compound	symmetry	case	theory	remark	formation energy [eV]
Sr2Rh5Zn5	Pmmm	neutral B interstitial, 24-atom cell, from the pure elements	HSE	doubtful: it includes the strain energy of another functional's geometry	0.00